clean Au(111), ordered monolayer of the amine C4H11N (R-NH2 → RNH2*, R = butyl) / rev-vdW-DF2 (remark: this kind of calculation missed its lab check; without the herringbone reconstruction; at one density or more, not every molecule is bonded to the surface) / packing density with the lowest energy per molecule among 3.92, 4.58 and 5.49: 3.92 molecules/nm²
the reaction AlCpCl2* → AlCl2* + (Cp)* on Al/Co-terminated CoAl(110) / harmonic transition-state theory on RPBE//rev-vdW-DF2 (remark: an adsorbate's ring lies on the surface, and has nearly left its metal; may include the slab's own magnetism) / log10(kf/s⁻¹) at 200 °C: 9.2 / log10(kf/s⁻¹) at 300 °C: 10.0 / log10(kf/s⁻¹) at 400 °C: 10.6
low-density a-InGaZnO4 model with ρ = 5.24 g·cm⁻³, O atom (bonded to 1 In, 1 Ga and 1 Zn; 3.13 Å from the defect) at an O vacancy with one H 2.8 Å away (charge -1; as H on metal; the missing O was bonded to 2 Ga and 2 Zn; the metals nearest to the vacant site are Ga at 1.5 Å, Ga at 1.6 Å, Zn at 2.5 Å, Zn at 2.8 Å and Ga at 3.6 Å) / DFT (r2SCAN) (remark: such values missed their lab check; a learned potential made the glass; metals trap two of the electrons, and in HSE06 such forms are almost never as stable as charge +1) / ¹⁷O quadrupolar coupling constant C_Q: -5.56 MHz / EFG asymmetry parameter η: 0.75
a shorted capacitor of polar (Pca21) Hf0.5Zr0.5O2 (001) between Ti-ended TiN(111) electrodes, 8 cation planes thick, ordered alloy, rock-salt TiN strained to fit the film, abrupt single-domain model, polarization counted from cubic fluorite, with Pt in place of the metal of the electrode's first plane at its top interface, at the top electrode / PBEsol with a finer k-mesh on r2SCAN+rVV10 geometries (remark: the same calculation in r2SCAN+rVV10 missed its lab check; an electrode reconstructed; includes any change in the interface's bonding) / change in electron Schottky barrier height on polarization reversal (P away from minus toward the electrode): -0.20 eV
the reaction NH3* → NH2* + H* on Ir(211) precovered with 1.6 hfac per nm², 1.82 nm² cell, hfac: hexafluoroacetylacetonate / r2SCAN+rVV10//rev-vdW-DF2 (remark: not checked against measurements) / reaction energy at infinite separation of the adsorbed species: -0.38 eV
cubic Y2O3 in Ia-3, Sb on Y's site, charge +1, spin 1/2, on the Y site with 6 O at a mean 2.28 Å, about C3 symmetry, nucleus: Y with 6 O at 2.27 to 2.31 Å, 5.3 Å from the atom with the most spin, mean of 3 alike / PBEsol on HSE06 geometries (remark: this charge is never the stable one) / atomic spin population (Voronoi partitioning): 0.001 electrons
the reactant complex of the gas-phase protolysis TiI4 + CH3CH2OH → Ti(CH3CH2O)I3 + HI, singlet / PBE0-D3(BJ)//ωB97X-D3(BJ) (remark: not checked against measurements) / enthalpy change from the free reactants at 298 K: -45.7 kJ mol⁻¹
clean Al(111), I atom (bonded to Si, and to Al of the surface; one of 2 alike) of intact adsorbed SiH2I2, surface concentration Γ = 0.91 nm⁻² / r2SCAN ΔSCF on r2SCAN+rVV10 geometries (remark: not checked against measurements) / ΔBE(I 3d5/2) vs. I bonded to Si in SiH2I2(g) (adsorbate-free surface work function Φ added): -3.15 eV / I 3d5/2 BE shift, initial-state part (adsorbate-free surface WF added, reference: I bonded to Si in gas-phase SiH2I2): -0.56 eV / I 3d5/2 BE shift due to final-state effects, referenced to I bound to Si in SiH2I2 vapor (WF of the adsorbate-free surface added to the BE): -2.59 eV
monoclinic gallium oxide, Li at the Ga position neighboring Zr at the Ga position (Li_Ga–Zr_Ga), charge +1, spin 1, on the Ga site with 4 O at a mean 1.84 Å and the Ga site with 6 O at a mean 2.00 Å, about C1 symmetry, nucleus: Zr with 6 O at 2.03 to 2.17 Å, part of the defect, 4.85 Å from the atom with the most spin / hybrid DFT (HSE06) / atomic spin population (Voronoi partitioning): 0.000 electrons
monoclinic ZrO2 in P21/c, Cl on O's site next to Sr on Zr's site, in its lowest form at each charge / DD-r2SCAN (remark: not checked against measurements) / (−/2−) thermodynamic transition level above the valence band edge: 5.52 eV / pressure coefficient of the (-1/-2) charge transition level with respect to the valence band edge: 24 meV/GPa / rate of change with pressure of EC − ET for the (-1/-2) level: -22 meV/GPa
the reaction SiHCl3* → SiHCl2* + Cl* on Si-terminated IrSi(011) (axes b < a < c) precovered with 19.1 Ir per nm², 1.57 nm² cell / harmonic transition-state theory on optB88-vdW//rev-vdW-DF2 (remark: the same calculation in rev-vdW-DF2 missed its lab check on clean surfaces' barriers; the surface itself rearranges; it may split as it lands; the saddle is mainly another motion than the bond's breaking) / log10(kf/s⁻¹) at 200 °C: 9.2 / log10(kf/s⁻¹) at 300 °C: 9.7 / log10(kf/s⁻¹) at 400 °C: 10.0
parallel bilayer of H-WTe2 on HfS2 with its upper layer shifted 5/6 of the cell's long diagonal from AbC CaC stacking, sites lettered from the bottom, anions in capitals, strained to a common lattice, AbC AbA is at 1/3 / r2SCAN+rVV10 (remark: not checked against measurements; rough, as the gap is nearly or fully closed) / energy relative to AbC AbA stacking: 46.48 meV per unit cell / interlayer distance between facing atomic planes: 3.634 Å / potential step ΔV (upper minus lower vacuum): 283.2 mV